First-principles data

Mn$_3$Fe$_4$Co$_2$Ni (space group Pmmm, orthorhombic), (110) surface plane, 8.0 Å film by r²SCAN (remark: doubtful) → WF 5.0 eV
TiAuAl (space group I4mm) by r²SCAN → a 2.941 Å, unit-cell edge length c 11.21 Å, ρ 9.309 g/cc, nearest-neighbor distance averaged over all atoms 2.747 Å, min. internuclear distance 2.736 Å
Al$_3$AsSb$_2$ (space group P6$_3$mc, hexagonal) by GGA-PBEsol (remark: without LO-TO splitting) → highest Γ-point phonon frequency 360 cm^-1
Zn$_7$S$_5$Te$_2$ (space group Cm, monoclinic), neutral sulfur self-interstitial ($\mathrm{S_{i}}$), 28-atom cell by DFT-LDA → calculated maximum gap around the Fermi energy 0.840 eV, calculated E$_{LUMO}$ − E$_{HOMO}$ 0.840 eV